According to PBEsol, perovskite CaHfO3 ((110) film at -2% biaxial strain, space group Pnma) (remark: not checked against measurements) has a strain energy relative to the unstrained cell of 23.0 meV per formula unit and an average in-plane stress σ_avg (> 0 for tension) of -4.0 GPa.
At the transition-state theory on optB88-vdW//r²SCAN+rVV10 level, the reaction Ru(chd)(CO)3 → C9H7O3Ru* + H* (by C-H scission; Ru(chd)(CO)3 = tricarbonyl(1,3-cyclohexadiene)ruthenium) at a full inhibitor layer of 3-hexyne (bound by hexyne → C6H9* + ½ H2; 3.2 per nm²) on clean Ru(0001) (1.57 nm² cell, gas at 10 Pa) (remark: not checked against measurements; a product has no bond to the surface, and might desorb; an unconfirmed saddle; assumes that the H is carried off; the inhibitors move aside, over an unknown barrier; with estimated vibrations) shows a log10 of the net rate per site in s⁻¹ at 150 °C, ignoring competing reactions of -21.3, a log10 of the net rate per site in s⁻¹ at 250 °C, ignoring competing reactions of -18.0 and a log10 of the net rate per site in s⁻¹ at 350 °C, ignoring competing reactions of -15.7.
At the r²SCAN+rVV10 level, the reaction CHO2* + H2O → HCOOH + OH* at a full inhibitor layer of HCOOH (bound by HCOOH + NH2* → CHO2* + NH3; 4.3 per nm²) on a-Si3N4 slab terminated by NH2 (4.3 nm⁻²) and NH (4.3 nm⁻²) (1.16 nm² cell) (remark: its edge-sharing tetrahedra may be unusually reactive; one patch of a glass that a learned potential made; the slab has a lower form) shows a length of the new O-Si bond in the product of 1.64 Å.
According to HSE06, a vacancy of Si next to interstitial Cl in diamond cubic Si (Fd-3m) (in its lowest form at each charge) (remark: the spin is unsure; it may have changed its form) has a charge transition level ε(+1/0) relative to the VBM at -2% biaxial strain in the (001) plane, most favorable defect orientation of 0.678 eV.
At the harmonic transition-state theory on optB88-vdW//rev-vdW-DF2 level, the elementary step CH3NC(CH3)(O)NCH3* → Me-amd* + O* on Rh(111) (Me-amd = N,N'-dimethylacetamidinate) (Me-amd: N,N'-dimethylacetamidinate) (remark: the same calculation in rev-vdW-DF2 missed its lab check on barriers) shows a log₁₀ of the forward rate constant kf (s⁻¹) at 200 °C of 8.6, a log₁₀ of the forward rate constant kf (s⁻¹) at 300 °C of 9.5, a log₁₀ of the forward rate constant kf (s⁻¹) at 400 °C of 10.1 and a log₁₀(k_−1/s⁻¹), reverse step, per site with θ = 1 for each reacting adsorbate, T = 300 °C of -1.6.
According to PBEsol ΔSCF on r²SCAN geometries, a phosphorus atom occupying a silicon lattice site complexed with a magnesium atom occupying a silicon lattice site in alpha-quartz silica (P3221) (charge -1, atom: P with 4 O at 1.47 to 1.56 Å, part of the defect) (remark: such values missed their lab check, which had only other elements) has a P 2p core-level shift with respect to P_Si in the +1 charge state of -2.47 eV.
At the PBEsol level, Ruddlesden-Popper Ca2TiO4 ((001) film at -2% biaxial strain, space group Pbca, the ideal Ruddlesden-Popper cell's axes a ≤ b, single domain at 0 K and fixed strain) (remark: the same calculation in r2SCAN+rVV10 missed its lab check) shows an avg. static dielectric constant κ of 52.1, an out-of-plane ε(0) of 20.0, a static dielectric constant ε0 in the a direction of 68.2, a static permittivity εb of 68.2 and a static dielectric tensor component εcc of 20.0.
According to PBE0-D3(BJ)//ωB97X-D3(BJ), the gas-phase dissociative electron attachment e⁻ + Ga(MeCp)Me2 → GaMe2 + MeCp⁻ (remark: not checked against measurements) has a reaction threshold energy from thermochemistry at 0 K of 1.29 eV.
According to PBEsol, a cluster of 5 Rh atoms on a MoSe2 monolayer (lowest form found, unreacted with the surface) (remark: the same calculation in r2SCAN+rVV10 missed its lab check; rests on an intact structure that is metastable against reacting with the surface) has a fragmentation energy into adsorbed clusters of 3 and 2 atoms of 2.16 eV.
At the BEEF-vdW on rev-vdW-DF2 geometries level, an ordered monolayer of the amine C6H7N (R-NH2 → RNH2*, R = phenyl) on clean TiN(100) surface (3.74 molecules per nm², 1 per cell) (remark: not checked against measurements) shows a ΔE_rxn per molecule (vs uncoated surface + gas, negative if favourable) of -0.75 eV and a WF of the uncoated surface of 3.15 eV.
At the DD-PBE0 on HSE06 geometries level, a gallium vacancy complexed with an oxygen atom occupying a nitrogen lattice site in α-gallium nitride (charge +1, spin 3/2, about Cs symmetry, nucleus: Ga with 4 N at 1.93 to 1.94 Å, 1.94 Å from the atom with the most spin, mean of 2 alike) (remark: a state with opposed spins is lower; the ground state is unsure; the isotropic part lacks core polarization) shows a Fermi contact term for ⁶⁹Ga of -31.8 MHz and an axial hyperfine coupling constant b of ⁶⁹Ga (with A∥ = a + 2b) of 1.07 MHz.
According to PBE0-D3(BJ), gaseous [Be(NH2)2]2 has a r_min(Be–N), centre to ligand of 1.528 Å, a d_max(Be-N), center to ligand of 1.694 Å, an intrinsic atomic orbital (IAO) charge of the central Be atom of 1.56 e, a central-atom Be charge from Bader charge analysis of 1.71 e and a M–M distance, where M is the central atom of 2.248 Å.
At the B2GP-PLYP-D3(BJ)//ωB97X-D3(BJ) level, Fe(CO)3(N2)(g) dissociating to Fe(CO)2(N2)(g) and CO(g) (remark: not checked against measurements; spin-contaminated; a ground state's spin is unsure; an electronic state is unsure) shows a ΔE_diss(0 K) of 2.08 eV.
According to HSE06, substitutional Al on the S site in freestanding 2H-WS2 monolayer (remark: not checked against measurements) has a formation energy when neutral (from fcc Al and α-S) of 4.16 eV.
At the CCSD(T)//ωB97X-D3(BJ) level, the gas-phase dissociation RhH2F → RhH2 + F (remark: not checked against measurements; a species has a lower, rearranged form) shows a ΔE_diss(0 K) of 3.69 eV.
At the PBE0-D3(BJ) level, gaseous CuCp(NMe3) shows a r_min(Cu–C), centre to ligand of 2.186 Å, a d_max(Cu-C), center to ligand of 2.208 Å, a Cu-N internuclear separation (center-ligand) of 1.961 Å, an intrinsic atomic orbital (IAO) charge of the central Cu atom of 0.76 e and a central-atom Cu charge from Bader charge analysis of 0.50 e.
According to optB88-vdW//rev-vdW-DF2, the fragmentation of surface-bound Nb(cyclo[CCHCHCHCH]) into Nb and cyclo[CCHCHCHCH] adsorbates on silicon-terminated NbSi2(10-12) (remark: this method puts whole depositions too far uphill; the surface itself rearranges) has a ΔE of reaction with adsorbates at infinite separation of 1.45 eV.
According to scalar-relativistic r²SCAN, a two-atom system of uncharged Ru and Ag in free space (lowest electronic state found, spin-unrestricted) has a ⟨S**2⟩ at r = 0.8 Å of 3.76, a ⟨S**2⟩ at r = 0.9 Å of 3.76, a ⟨S**2⟩ at r = 1 Å of 3.76, a ⟨S**2⟩ at r = 1.1 Å of 3.76, a ⟨S**2⟩ at r = 1.2 Å of 3.76 and a ⟨S**2⟩ at r = 1.3 Å of 3.76.
According to r²SCAN+rVV10, a free-standing (111) film of 3 cation layers cut from brookite (Pbca) TiO2 (indexed on a 9.2 × 5.4 × 5.1 Å cell, bare) (remark: this method missed its lab check) has a relative change in interlayer spacing from the bulk value for cation layers 1 and 2 (layer 1 at the surface, mean of the two faces) of -0.2 %.
According to r2SCAN, a zinc atom occupying an aluminum lattice site complexed with a fluorine atom occupying an oxygen lattice site in sapphire (alumina) (charge 0) has an O Bader charge (one atom, 3.0 Å from the defect center) of -1.59 e, an average Bader charge of 2 O atoms 3.2 Å from the defect center of -1.68 e, an average Bader charge of 2 O atoms 3.6 Å from the defect center of -1.68 e, an O Bader charge (one atom, 3.8 Å from the defect center) of -1.68 e, an O Bader charge (one atom, 4.6 Å from the defect center) of -1.68 e and an O Bader charge (one atom, 5.1 Å from the defect center) of -1.68 e.
At the CCSD(T)//ωB97X-D3(BJ) level, the gas-phase ion-pair formation e⁻ + Al(vinyl)Cl → AlCl⁻ + C2H3⁺ + e⁻ (remark: not checked against measurements) shows a reaction threshold energy from thermochemistry at 0 K of 10.25 eV.
At the harmonic transition-state theory on r²SCAN+rVV10//rev-vdW-DF2 level, the reaction ScCl3* + H* → ScCl2* + HCl* on Al/Sc-terminated Al3Sc(111) (remark: the same calculation in rev-vdW-DF2 missed its lab check on barriers; no saddle, and the path may rise further) shows a log10 of the forward rate constant in site⁻¹ s⁻¹ at 200 °C and unit coverages of -13.1, a log10 of the forward rate constant in site⁻¹ s⁻¹ at 300 °C and unit coverages of -8.2, a log10 of the forward rate constant in site⁻¹ s⁻¹ at 400 °C and unit coverages of -4.8 and a log₁₀(k_−1/s⁻¹), reverse step, per site with θ = 1 for each reacting adsorbate, T = 300 °C of 12.6.
At the r²SCAN+rVV10 level, tetragonal (P42/nmc) HfO2 with Al on 12.5% of the cation sites and F on 6.25% of the anion sites (stress-free, one quasi-random Hf28Al4O60F4 cell) (remark: this method missed its lab check; a more distorted form of the stress-free polar phase is lower; the tetragonal cell is distorted, and is tetragonal only on average) shows an energy relative to the polar orthorhombic Pca2_1 phase of -17.7 meV per formula unit.
At the r²SCAN+rVV10 level, Au_6 on clean Ge(100)-p(2×2) with buckled dimers (lowest heaped or upright form) shows a closest Au···Au contact within the cluster of 2.66 Å, a minimum distance to surface Ge atoms of 2.37 Å, a net Bader charge of the cluster of -1.17 e, a cluster net spin magnetic moment from Hirshfeld analysis of 0.0 μ_B and a cluster/support interaction energy with the isolated cluster kept at its adsorbed geometry (positive for attraction) of 9.78 eV.
At the r²SCAN+rVV10 level, the reaction In(CH3)* + F* + CH4(g) → In(CH3)2* + HF(g) at a top In atom (originally bonded to 3 O and 3 F) on fluorinated bixbyite In2O3(111) with 3.4 F/nm² (1.78 nm² cell) (remark: not checked against measurements; a state may be metastable) shows a ΔE_uptake of the ligand of 3.39 eV.
At the transition-state theory on optB88-vdW//r²SCAN+rVV10 level, the reaction MoCp2H2 → MoH(C5H5)2* + H* (MoCp2H2 = bis(cyclopentadienyl)dihydridomolybdenum) at a full inhibitor layer of bis(dimethylamino)dimethylsilane (bound by SiMe2(NMe2)2 → SiC4H12N* + C2H6N*; 1.3 per nm²) on bare W(110) (1.48 nm² cell, gas at 10 Pa) (remark: not checked against measurements; from a constrained structure, not a true saddle; the inhibitors move aside, over an unknown barrier; the top may be a constrained point on the way into the layer; with estimated vibrations) shows a log10[k(250 °C)/s⁻¹] for the adsorbed precursor state reacting of -9.8.
At the PBEsol + Landauer transport level, Ta at the Σ11 (113)[1-10] symmetric tilt grain boundary in fcc Ir (substituting for Ir, 2.72 solute atoms per nm²) (remark: the same calculation in r2SCAN missed its lab check on pure metals' clean boundaries; may not be converged) shows a ΔγGB (specific resistance change from the clean GB) of 0.147 fΩ m², a specific resistance of 0.425 fΩ m², a 1 − T̄ (T̄ = mean electron transmission probability) of 46.6 % and a G/A (Landauer) of 1.095 ×10¹⁵ S/m².
At the TASK on r²SCAN geometries level, the (6,2) DSSF on (0001) in SiC (silicon carbide) (P63mc) (4H polytype, Zhdanov numbers counted towards the Si face, under 3% compressive strain along the plane's normal, counting the work against that constant stress, repeated every 49 Å) (remark: not checked against measurements) shows a calculated bandgap narrowing of 0.868 eV, a ΔE_VBM (E_VBM minus that of the perfect crystal) of 0.023 eV and a CBM shift relative to the perfect crystal of -0.845 eV.
According to r²SCAN on r²SCAN+rVV10 geometries, the reaction Si-O + H2 → Si-H + H-O of one molecule with one Si-O bond in non-crystalline SiOCN with 11 atom % H (represented by Si40O40N18C10H14) (at one 1.67 Å bond picked for a low transition state, with the attacked Si bonded to 3 O and 1 C, and the leaving O to 2 Si at an angle of 158° to the bond) (remark: not checked against measurements; the glass is a bond-switching model) has an energy of the pre-reaction complex relative to the gas-phase molecule and the bare glass of -0.03 eV.
According to r2SCAN, an interstitial O2 molecule in amorphous In-Ga-Zn oxide (In:Ga:Zn = 10:1:1) (at a site beside a void where it rests at charge 0 as a triplet O2 molecule, with O bonded to In at 2.61 Å, and O bonded to Zn at 2.40 Å) (remark: a learned potential made the glass; not checked against measurements, and a related check on crystals missed; one site in one model) has a (0/-) level's depth below the conduction band minimum of 0.37 eV.
According to PBEsol ΔSCF on r²SCAN+rVV10 geometries, a Hf atom (in C5H5Hf; bonded to 5 C, and to 3 O of the surface) of the adsorbed product of the step O-H* + (O)2Hf(C5H5)(NMe2)* → (O)3Hf(C5H5)* + HNMe2 (earlier: HfCp(NMe2)3 binds at O-H and loses NMe2 as HNMe2, then the grafted group loses NMe2 as HNMe2 to another O-H) on OH-terminated m-HfO2(-111) (terminal OH: 2.3 nm⁻², bridging OH: 2.3 nm⁻²) (coverage 0.76 per nm²) (remark: not checked against measurements; the product may have lower forms; less sure for a transition metal in a compound) has a ΔEB(Hf 4f7/2) vs. gas-phase CpHf[N(CH3)2]3 (Hf bonded to 3 N and 5 C) of 0.77 eV.
At the B3LYP-D4/C-PCM level, the aqueous cleavage of the Sb-O bond of Sb(OH)2-OSb(OH)2 (a cluster model of the native oxide of a III-V compound of Sb) by H2O2 (keeping its O-O bond) (3 further explicit waters, etchant at 1 mol/L, associative path) (remark: this method missed its lab check) shows a free energy rise between the two structures that determine the ωB97M-V barrier (25 °C) of 45.7 kJ/mol.